{"formula": "substrate-free ZrO₂ film with a thickness of 8 cation layers, cut parallel to the (101) plane of the polar Pca21 crystal", "case": "Ps along c, 1 × (Cl⁻ on the + face, H⁺ on the − face) adsorbed per cell of area 37 Å²", "xc": "one-shot HSE06 on r2SCAN+rVV10 orbitals and geometries", "remark": "this method missed its lab check; sensitive to the arrangement of H; the k-mesh can miss a band edge", "ionisation energy (from the bulk band edge, polarization's positive face) [eV]": 8.04, "ionisation energy (from the bulk band edge, polarization's negative face) [eV]": 6.90}
{"formula": "free-standing (100) slab of antipolar orthorhombic (Pbca) HfO₂ with 6 cation layers", "case": "1 O removed from each face of the 26 Å² slab cell with 2 Cl added for each one, indexed using cell edges of 10.0, 5.2 and 5.0 Å", "xc": "one-shot HSE06 on r2SCAN+rVV10 orbitals and geometries", "remark": "not checked against measurements; the k-mesh can miss a band edge", "ionisation energy (mean of both faces) [eV]": 8.35, "electron affinity (mean of both faces) [eV]": 3.68, "calculated band gap (counting any surface states) [eV]": 4.67}